Relaxed structures from a DFT study of W substituting for Sc at the Σ3 (112)[1-10] symmetric tilt grain boundary in L12 Al3Sc

They can include metastable forms and reference structures, such as a clean host or a free molecule. Learned potentials proposed many of the starting structures, and made any amorphous part.

A slab (Al180Sc59W, net moment 0.8 μB), relaxed in r2SCAN with the first 40 atoms held:
240
Lattice="11.5587 7.0782 0 -11.5587 7.0782 0 0 0 37.88" pbc="T T F"
Sc -2.837 4.815 17.928
Sc 2.929 4.818 17.918
Sc -2.837 11.892 17.928
Sc 2.929 11.896 17.918
Al -5.735 4.847 17.97
Al 0.047 4.75 18.023
Al 5.824 4.847 17.97
Al 0.047 11.828 18.023
Al -9.948 7.14 18.99
Al -1.516 7.138 18.99
Al 1.611 7.14 18.99
Al 10.043 7.139 18.99
Al -7.164 7.185 18.992
Al -4.304 7.18 18.992
Al 4.395 7.185 18.992
Al 7.255 7.18 18.992
Sc 0.047 2.251 20.009
Sc 0.047 9.329 20.009
Al -7.126 4.617 20.231
Al -4.346 4.615 20.234
Al 4.433 4.617 20.231
Al 7.213 4.615 20.234
Al -1.445 4.704 20.295
Al 1.534 4.707 20.292
Al -1.445 11.782 20.295
Al 1.534 11.785 20.292
Sc -2.911 2.212 20.728
Sc 2.998 2.212 20.741
Al -5.736 9.197 20.747
Al 5.823 9.198 20.747
Sc -2.911 9.29 20.728
Sc 2.998 9.29 20.741
Al -7.139 6.947 21.748
Al 4.42 6.946 21.748
Al -10.132 7.026 21.709
Al -1.352 7.026 21.714
Al 1.427 7.026 21.709
Al 10.207 7.026 21.714
Al -4.331 6.947 21.751
Al 7.228 6.947 21.751
Al -2.56 7.114 6.483
Al 8.999 7.114 6.483
Al 0.109 0.63 6.586
Al 0.108 7.707 6.585
Al -5.494 7.109 6.699
Al 6.065 7.108 6.699
Al 1.719 2.565 7.124
Al 1.718 9.643 7.125
Al -1.658 2.514 7.182
Al -7.132 9.4 7.236
Al 4.427 9.4 7.236
Al -1.657 9.592 7.182
Al -4.277 9.436 7.282
Al 7.281 9.436 7.282
Sc -0.049 4.976 7.475
Sc -0.049 12.055 7.474
Al -5.76 4.739 7.982
Al 5.798 4.739 7.983
Sc 3.022 4.819 8.02
Sc 3.022 11.898 8.019
Sc -2.984 4.817 8.106
Sc -2.984 11.895 8.106
Al -10.012 7.202 8.795
Al 1.547 7.202 8.794
Al -7.165 7.205 8.936
Al -1.416 7.204 8.917
Al 4.394 7.206 8.936
Al 10.142 7.204 8.917
Al -4.236 7.225 9.043
Al 7.322 7.225 9.044
Sc 0.058 2.498 9.682
Al 2.951 2.456 9.707
Al 2.951 9.534 9.707
Sc 0.058 9.576 9.683
Al -2.844 2.46 9.78
Sc -5.724 9.546 9.846
Al -2.844 9.538 9.78
Sc 5.834 9.546 9.846
Al -1.358 4.87 10.49
Al 1.458 4.877 10.46
Al -1.358 11.948 10.49
Al 1.458 11.955 10.46
Al -7.194 4.842 10.57
Al -4.292 4.839 10.613
Al 4.365 4.842 10.57
Al 7.267 4.839 10.613
Al 0.062 0.14 11.379
Sc -8.629 7.207 11.429
Al 0.063 7.218 11.38
Sc 2.93 7.207 11.429
Al -5.74 7.195 11.454
Sc -2.831 7.193 11.476
Al 5.819 7.195 11.454
Sc 8.727 7.193 11.476
Al 1.485 2.496 12.232
Al 1.485 9.575 12.232
Al -1.377 2.487 12.253
Al -7.184 9.548 12.297
Al -4.282 9.548 12.312
Al 4.375 9.548 12.297
Al 7.277 9.548 12.312
Al -1.378 9.566 12.253
Sc -5.737 4.84 13.09
Al -2.826 4.826 13.088
Al 2.92 4.835 13.066
Sc 5.822 4.84 13.09
Sc 0.051 4.855 13.052
Al -2.826 11.904 13.088
Sc 0.051 11.933 13.052
Al 2.92 11.913 13.066
Al -10.071 7.218 13.93
Al -7.194 7.213 13.937
Al -1.384 7.216 13.943
Al 1.487 7.218 13.929
Al 4.365 7.213 13.937
Al 10.174 7.215 13.943
Al -4.278 7.213 13.951
Al 7.281 7.213 13.951
Sc -2.842 2.479 14.847
Al 0.047 2.481 14.798
Sc 2.936 2.484 14.835
Al -5.735 9.572 14.82
Sc -2.842 9.557 14.847
Al 0.047 9.559 14.799
Sc 2.936 9.562 14.835
Al 5.824 9.572 14.82
Al -7.185 4.87 15.548
Al 1.477 4.853 15.547
Al 4.374 4.87 15.547
Al 1.477 11.931 15.547
Al -1.383 4.849 15.555
Al -4.281 4.866 15.556
Al 7.277 4.866 15.556
Al -1.383 11.928 15.555
Sc -5.735 7.219 16.416
Sc 5.824 7.219 16.415
Sc 0.047 0.117 16.476
Al -8.611 7.219 16.455
Al -2.856 7.215 16.465
Sc 0.047 7.195 16.475
Al 2.947 7.219 16.455
Al 8.702 7.215 16.465
Al -1.448 2.396 17.455
Al 1.544 2.396 17.451
Al -1.448 9.473 17.455
Al 1.544 9.474 17.451
Al -7.156 9.506 17.561
Al -4.309 9.504 17.574
Al 4.402 9.506 17.561
Al 7.25 9.503 17.573
Al -2.856 4.577 22.628
Al 2.944 4.564 22.621
Al -2.857 11.654 22.629
Al 2.943 11.654 22.622
Sc -5.737 4.566 22.658
Sc 0.043 4.614 22.652
Sc 5.823 4.562 22.656
Sc 0.042 11.696 22.654
Al -1.382 2.221 23.297
Al 1.467 2.219 23.296
Al -1.383 9.299 23.291
Al 1.463 9.298 23.286
Al 4.385 9.279 23.349
Al -7.176 9.28 23.359
Al -4.291 9.28 23.357
Al 7.269 9.279 23.352
Sc -8.629 6.973 24.239
Al -5.732 6.968 24.241
Al 0.028 6.981 24.22
Sc 2.929 6.96 24.212
Al 5.836 6.963 24.229
Al 0.038 14.065 24.23
Sc -2.852 6.969 24.265
Sc 8.723 6.97 24.263
Al -7.179 4.616 25.101
Al -4.294 4.613 25.116
Al -1.404 4.611 25.105
Al 1.486 4.605 25.094
Al 4.382 4.603 25.102
Al 7.27 4.609 25.115
Al -1.4 11.694 25.104
Al 1.488 11.697 25.092
Al -2.84 2.235 25.915
Al 2.931 2.241 25.914
Sc 0.038 2.251 25.869
Sc -5.728 9.322 25.888
Al -2.845 9.312 25.916
Sc 0.033 9.328 25.857
Al 2.931 9.318 25.852
Sc 5.835 9.32 25.875
Al 1.43 6.945 26.692
Al 4.437 6.941 26.697
Al -10.109 6.972 26.742
Al -7.145 6.967 26.746
Al -4.301 6.964 26.824
Al -1.417 6.957 26.786
Al 7.286 6.955 26.791
Al 10.169 6.966 26.816
Sc -2.852 4.565 27.578
Sc 2.934 4.619 27.587
Sc -2.836 11.643 27.578
Al 0.042 11.679 27.648
Sc 2.932 11.685 27.591
Al -5.732 4.598 27.656
Al 0.028 4.584 27.665
Al 5.841 4.582 27.675
Al 1.432 9.334 28.33
Al 4.433 9.332 28.334
Al -1.378 9.297 28.442
Al 7.25 9.294 28.447
Al -1.382 2.224 28.474
Al 1.442 2.298 28.455
Al -4.304 9.298 28.481
Al -7.135 9.375 28.459
Al 2.933 7.084 28.924
Al -8.626 7.118 28.993
Sc 0.07 6.965 29.328
Sc 5.803 6.961 29.329
Al -2.872 6.86 29.36
Al 8.741 6.86 29.353
Sc -5.818 6.951 29.424
Sc 0.127 14.031 29.419
Al -7.203 4.471 30.248
Al -4.35 4.524 30.206
Al -1.431 4.576 30.206
Al 7.309 4.576 30.207
Al -1.339 11.606 30.208
Al 1.514 11.554 30.245
Al 1.485 4.629 30.285
Al 4.384 4.627 30.291
W 2.932 9.237 30.405
Sc -2.908 2.136 30.914
Sc 2.935 2.158 30.928
Al 0.016 2.417 30.936
Sc -2.773 9.217 30.916
Al -5.705 9.493 30.94
Al 5.647 9.348 30.959
Al 0.222 9.354 30.954
Al -8.618 6.385 31.431
Al 2.951 6.75 31.44

A slab (Al180Sc59W, net moment 0.8 μB), relaxed in r2SCAN with the first 40 atoms held:
240
Lattice="11.5587 7.0782 0 -11.5587 7.0782 0 0 0 37.88" pbc="T T F"
Sc -2.837 4.815 17.928
Sc 2.929 4.818 17.918
Sc -2.837 11.892 17.928
Sc 2.929 11.896 17.918
Al -5.735 4.847 17.97
Al 0.047 4.75 18.023
Al 5.824 4.847 17.97
Al 0.047 11.828 18.023
Al -9.948 7.14 18.99
Al -1.516 7.138 18.99
Al 1.611 7.14 18.99
Al 10.043 7.139 18.99
Al -7.164 7.185 18.992
Al -4.304 7.18 18.992
Al 4.395 7.185 18.992
Al 7.255 7.18 18.992
Sc 0.047 2.251 20.009
Sc 0.047 9.329 20.009
Al -7.126 4.617 20.231
Al -4.346 4.615 20.234
Al 4.433 4.617 20.231
Al 7.213 4.615 20.234
Al -1.445 4.704 20.295
Al 1.534 4.707 20.292
Al -1.445 11.782 20.295
Al 1.534 11.785 20.292
Sc -2.911 2.212 20.728
Sc 2.998 2.212 20.741
Al -5.736 9.197 20.747
Al 5.823 9.198 20.747
Sc -2.911 9.29 20.728
Sc 2.998 9.29 20.741
Al -7.139 6.947 21.748
Al 4.42 6.946 21.748
Al -10.132 7.026 21.709
Al -1.352 7.026 21.714
Al 1.427 7.026 21.709
Al 10.207 7.026 21.714
Al -4.331 6.947 21.751
Al 7.228 6.947 21.751
Al -2.561 7.114 6.483
Al 8.998 7.114 6.483
Al 0.109 0.628 6.584
Al 0.109 7.706 6.584
Al -5.497 7.11 6.7
Al 6.063 7.109 6.7
Al 1.718 2.564 7.124
Al 1.718 9.642 7.125
Al -1.657 2.513 7.183
Al -7.132 9.399 7.236
Al 4.427 9.4 7.236
Al -1.657 9.591 7.183
Al -4.277 9.435 7.282
Al 7.282 9.434 7.282
Sc -0.049 4.975 7.475
Sc -0.049 12.054 7.476
Al -5.76 4.739 7.983
Al 5.798 4.739 7.983
Sc 3.022 4.819 8.019
Sc 3.022 11.898 8.019
Sc -2.984 4.816 8.106
Sc -2.984 11.894 8.106
Al -10.012 7.201 8.794
Al 1.546 7.201 8.794
Al -7.166 7.205 8.936
Al -1.416 7.203 8.917
Al 4.393 7.205 8.936
Al 10.142 7.203 8.917
Al -4.237 7.224 9.043
Al 7.322 7.224 9.044
Sc 0.057 2.497 9.683
Al 2.95 2.455 9.706
Al 2.95 9.534 9.707
Sc 0.057 9.576 9.683
Al -2.845 2.459 9.78
Sc -5.725 9.546 9.846
Al -2.844 9.537 9.781
Sc 5.834 9.546 9.846
Al -1.358 4.869 10.49
Al 1.458 4.877 10.46
Al -1.358 11.947 10.491
Al 1.458 11.955 10.46
Al -7.194 4.842 10.57
Al -4.292 4.839 10.613
Al 4.364 4.842 10.57
Al 7.267 4.839 10.614
Al 0.062 0.139 11.38
Sc -8.629 7.207 11.429
Al 0.062 7.217 11.379
Sc 2.93 7.207 11.429
Al -5.74 7.195 11.454
Sc -2.832 7.193 11.476
Al 5.819 7.195 11.454
Sc 8.727 7.193 11.477
Al 1.485 2.496 12.232
Al 1.485 9.574 12.232
Al -1.378 2.487 12.254
Al -7.184 9.548 12.297
Al -4.282 9.548 12.312
Al 4.374 9.548 12.297
Al 7.276 9.547 12.313
Al -1.378 9.565 12.254
Sc -5.737 4.84 13.09
Al -2.827 4.825 13.088
Al 2.92 4.835 13.066
Sc 5.822 4.84 13.091
Sc 0.05 4.854 13.052
Al -2.827 11.904 13.089
Sc 0.051 11.933 13.053
Al 2.92 11.913 13.066
Al -10.071 7.217 13.93
Al -7.194 7.213 13.937
Al -1.385 7.216 13.943
Al 1.488 7.217 13.93
Al 4.364 7.213 13.938
Al 10.174 7.215 13.944
Al -4.278 7.213 13.951
Al 7.28 7.213 13.951
Sc -2.842 2.479 14.848
Al 0.047 2.48 14.798
Sc 2.936 2.484 14.834
Al -5.735 9.572 14.82
Sc -2.842 9.557 14.848
Al 0.047 9.559 14.799
Sc 2.936 9.562 14.834
Al 5.824 9.572 14.82
Al -7.186 4.87 15.548
Al 1.477 4.853 15.547
Al 4.373 4.87 15.548
Al 1.477 11.931 15.547
Al -1.383 4.849 15.555
Al -4.282 4.866 15.555
Al 7.277 4.867 15.556
Al -1.383 11.928 15.556
Sc -5.734 7.219 16.415
Sc 5.824 7.219 16.416
Sc 0.047 0.117 16.476
Al -8.611 7.219 16.455
Al -2.857 7.215 16.465
Sc 0.047 7.195 16.475
Al 2.947 7.219 16.455
Al 8.702 7.215 16.465
Al -1.448 2.395 17.455
Al 1.544 2.396 17.451
Al -1.448 9.473 17.455
Al 1.544 9.474 17.451
Al -7.156 9.507 17.56
Al -4.309 9.504 17.572
Al 4.403 9.507 17.562
Al 7.25 9.503 17.576
Al -2.857 4.569 22.628
Al 2.941 4.574 22.623
Al -2.856 11.66 22.622
Sc 0.049 11.693 22.65
Al 2.945 11.653 22.623
Sc -5.738 4.564 22.661
Sc 0.045 4.615 22.656
Sc 5.817 4.564 22.654
Al -1.383 2.222 23.294
Al 1.464 2.219 23.294
Al -4.291 9.278 23.342
Al -1.382 9.299 23.281
Al 1.465 9.295 23.291
Al -7.175 9.277 23.355
Al 4.382 9.28 23.358
Al 7.269 9.281 23.356
Sc -8.631 6.972 24.239
Al -5.73 6.96 24.239
Sc -2.843 6.956 24.245
Al 0.036 6.979 24.228
Sc 2.929 6.972 24.238
Al 5.826 6.968 24.233
Al 0.038 14.064 24.223
Sc 8.715 6.977 24.265
Al -7.179 4.607 25.12
Al -4.291 4.604 25.116
Al -1.402 4.606 25.104
Al 1.489 4.61 25.11
Al 4.378 4.613 25.113
Al 7.263 4.621 25.086
Al -1.397 11.7 25.075
Al 1.491 11.693 25.104
Al -2.842 9.318 25.832
Al -2.842 2.243 25.915
Sc 0.037 2.247 25.869
Al 2.934 2.238 25.928
Sc -5.719 9.321 25.871
Sc 0.03 9.328 25.852
Al 2.931 9.316 25.927
Sc 5.832 9.318 25.889
Al -10.106 6.97 26.733
Al -7.139 6.958 26.729
Al 1.445 6.96 26.725
Al 4.413 6.966 26.736
Al -4.292 6.946 26.779
Al -1.396 6.949 26.774
Al 7.266 6.964 26.795
Al 10.16 6.968 26.788
Sc -2.843 11.647 27.528
Sc -2.843 4.592 27.594
Al 0.035 4.585 27.648
Sc 2.938 4.624 27.627
Al 5.833 4.599 27.613
Al 0.036 11.678 27.606
Sc 2.928 11.702 27.628
Al -5.723 4.585 27.661
Al -4.314 9.297 28.34
Al -1.375 9.295 28.336
Al -7.125 9.343 28.433
Al 1.433 9.341 28.433
Al -1.367 2.234 28.47
Al 1.456 2.269 28.457
Al 4.41 9.348 28.459
Al 7.241 9.309 28.477
Al -8.614 7.114 28.995
Al 2.921 7.112 28.993
Al 8.713 6.875 29.318
Sc 0.079 6.948 29.359
Sc 5.779 6.936 29.366
Sc -5.766 6.951 29.368
Sc 0.089 14.012 29.362
Al -2.844 6.928 29.466
Al -7.071 4.481 30.199
Al -4.282 4.531 30.206
Al -1.403 4.531 30.201
Al 1.383 4.482 30.195
Al 4.555 4.461 30.2
Al 7.33 4.561 30.159
Al 1.311 11.541 30.195
Al -1.46 11.64 30.159
W -2.845 9.402 30.387
Sc -2.84 2.117 30.928
Sc 3.015 2.106 30.928
Al 0.042 2.318 30.936
Sc 2.861 9.187 30.926
Al -5.493 9.399 30.95
Al -0.196 9.398 30.941
Al 5.831 9.397 30.942
Al -8.67 6.205 31.399
Al 2.976 6.206 31.396
